First-principles data

tetragonal (P42/nmc) HfO2 co-doped with 6.25 at.% Ba and 12.5 at.% Nb (cation basis), stress-free, Hf26Nb4Ba2O64 SQS supercell, one configuration by PBEsol (remark: not checked against measurements; the tetragonal cell is distorted, and is tetragonal only on average) → computed band gap (counting any defect levels) 2.95 eV
La2Si2O7 in non-crystalline form, one Kr atom, diffusion bottleneck in a single cell, its center 1.98 Å from the closest atom of the guest-free glass, closest contact d(Kr–O) = 2.78 Å by PBE0-D3(BJ) on r²SCAN+rVV10 geometries (remark: not checked against measurements; a learned potential made the glass; bonds of the glass change; the gas only turns or shifts at the saddle; a lower path may be missing; counted from a lower form of the glass) → barrier to diffusion (highest point of the easiest path through the glass, relative to the lowest site) 2.81 eV
Cl-passivated Si(111), reaction GeH2(g) + Cl* → GeH2Cl* (insertion in a surface bond) at a surface Si atom, calculated in a cell of 1.15 square nanometers by rev-vdW-DF2//r²SCAN+rVV10 (remark: not checked against measurements) → adsorption energy before reaction (negative if bound) -0.33 eV, reaction energy (from the separated reactants to the product) -1.61 eV
initially clean W(110) after adsorption of 7.1 I atoms per nm², reaction I(g) → I(surface), simulation cell with a 0.85 nm² cross-section parallel to the surface by r²SCAN+rVV10 (remark: this method missed its lab check) → mean reaction energy (from zero up to this coverage) -3.35 eV
elementary step HCOOH* → HCOO* + H* on the Ru(10-15) surface precovered by 1.2 chd nm⁻², 1.69 nm² cell, chd: 1,3-cyclohexadiene by rev-vdW-DF2 (remark: this method missed its lab check on clean surfaces' barriers; the clean surface's cell may differ in width) → energy of the transition state less that on the clean surface, both relative to the gas 0.03 eV
bixbyite In2O3 (Ia-3), W on In's site next to a vacancy of In, charge +1, spin 1/2, on the In site with 6 O at a mean 2.18 Å and the In site with 6 O at a mean 2.19 Å, about C1 symmetry, nucleus: W with 6 O at 1.78 to 2.15 Å, part of the defect, 5.44 Å from the atom with the most spin by HSE06 (remark: transition-metal guests' couplings missed their lab check; this charge is never the stable one; the PAW potential made test molecules' isotropic parts too large; the isotropic part lacks core polarization; in a test radical the isotropic part was over 25% off the all-electron value) → principal ¹⁸³W hyperfine value (smallest in size) 0.03 MHz, principal ¹⁸³W hyperfine value (middle in size) -0.03 MHz, principal ¹⁸³W hyperfine value (largest in size) -0.03 MHz
a shorted capacitor of polar (Pca21) Hf0.5Zr0.5O2 (001) between W(110) electrodes, 8 cation planes thick, ordered alloy, bcc W strained to fit the film, abrupt single-domain model, polarization counted from cubic fluorite, with 1/2 N added for each outermost cation at its top interface, at the top electrode by TASK on r²SCAN+rVV10 geometries (remark: the same calculation in r2SCAN+rVV10 missed its lab check; includes any change in the interface's bonding) → change in the electron barrier on polarization switching (pointing away from the electrode minus toward it) -0.21 eV
Langmuir–Hinshelwood step cyclo[CH(O)CHCHCHCH](a) + O(a) → cyclo[CCHCH(O)CHCH](a) + OH(a) over Ir(100) by harmonic transition-state theory on r²SCAN+rVV10//rev-vdW-DF2 (remark: the same calculation in rev-vdW-DF2 missed its lab check on barriers; the barrier may be too low, as DFT didn't follow the whole path) → log10 of the forward rate constant in s⁻¹ (200 °C, per site at unit coverages) -0.3, log10 of the forward rate constant in s⁻¹ (300 °C, per site at unit coverages) 1.9, log10 of the forward rate constant in s⁻¹ (400 °C, per site at unit coverages) 3.6, log10 of the backward rate constant in s⁻¹ (300 °C, per site at unit coverages) 3.5
monoclinic zirconium oxide (#14), C interstitial (C_i), spin-polarized, total moment 0 μB at charge state +2 and 1 μB at charge state +1 by HISS (remark: one charge is never the lowest (negative U); the host also self-traps holes; such values missed their lab check) → vertical emission energy if radiative (hole capture at charge +1) 2.51 eV, vertical photoionization energy (hole release from charge +2) 5.67 eV
wurtzite gallium(III) nitride, N self-interstitial neighboring substitutional B on the Ga site (N_i–B_Ga), charge 0, Cs symmetry, atom: the defect's B, with 4 N as neighbours by r2SCAN → single-atom (Einstein) wavenumber (stiffest axis, with all other atoms held) 891 cm-1, single-atom (Einstein) wavenumber (middle axis, with all other atoms held) 636 cm-1, single-atom (Einstein) wavenumber (softest axis, with all other atoms held) 607 cm-1
single P adatom on the Cu(110) surface by r²SCAN+rVV10 (remark: not checked against measurements) → adsorption energy from the free atom (negative if bound) -4.956 eV
HfO2/SiO2/strained-Si0.75Ge0.25(001) stack (Si in-plane lattice parameter), Si atom (bonded to 1 H at 1.49 Å, 1 O at 1.68 Å, 1 Si at 2.34 Å and 1 Ge at 2.42 Å; bonded to the added H; 0.3 Å into the Si0.75Ge0.25 from the Si0.75Ge0.25/SiO2 interface at the channel's upper face) at an O vacancy with added H and OH (charge 0; 0.2 Å into the amorphous SiO2 from the Si0.75Ge0.25/SiO2 interface at the channel's upper face) in a stack by r²SCAN ΔSCF on HSE06 geometries (remark: atoms' shifts narrowly missed their lab check; one small model of the interface; the alloy is an ordered stand-in; the frozen core made Si's shifts 12% too large in test molecules) → core-level Si 2p binding-energy shift (relative to the same atom without the defect) -0.74 eV
cubic zirconium monocarbide (#225), substitutional Au on the C site (Au_C) by r2SCAN → Bader charge of Au -1.09 e, magnetic moment of Au 0 μB, relaxation volume 17.7 Å³, shortest Au-Zr distance 2.60 Å, shortest Au-C distance 3.34 Å
β-Si3N4(0001) terminated with 6.0 NH2/nm² and 6.0 NH/nm², etch step (*N)2(*NH)SiF + HF(g) + NH3(g) → (*N)2SiF2···*NH2 + NH3(g) (HF adding across the Si-N back bond (to *NH), with NH3 as the proton's relay), simulation cell with a 1.50 nm² cross-section parallel to the surface by ωB97M-V//r²SCAN+rVV10 (remark: r2SCAN+rVV10 missed its lab check on barriers) → activation barrier (from the adsorbed state) 1.80 eV, transition-state energy (relative to the separated reactants) 0.67 eV, reverse barrier (from an intermediate) 1.01 eV, overall barrier (largest rise from any state to a later one, desorption included) 1.80 eV
(0001)-oriented wurtzite AlN between shorted (111)-oriented platinum electrodes, 8 cation planes thick, fcc Pt strained to fit the film, abrupt single-domain model, with 1/3 H added for each outermost cation at its top interface, polarized away from the top interface by r²SCAN+rVV10 (remark: the same calculation in HSE06 missed its lab check; an electrode reconstructed) → electron barrier (interface that the polarization points away from) 3.35 eV, electron barrier (interface that the polarization points toward) 3.49 eV, hole barrier (interface that the polarization points away from) 1.58 eV, hole barrier (interface that the polarization points toward) 1.44 eV
w-aluminium nitride, Al self-interstitial (Al_i), total magnetic moment 1 μB for q = 0 and 0 μB for q = -1, metastable configuration at q = -1 by HSE06 (remark: such values missed their lab check) → relaxation energy (charge 0, from the geometry of charge -1) 0.85 eV, Huang Rhys factor (charge 0, from the geometry of charge -1) 18, effective phonon energy (charge 0, along the 0/-1 configuration coordinate) 41 meV, relaxation energy (charge -1, from the geometry of charge 0) 0.74 eV, Huang Rhys factor (charge -1, from the geometry of charge 0) 15, effective phonon energy (charge -1, along the 0/-1 configuration coordinate) 41 meV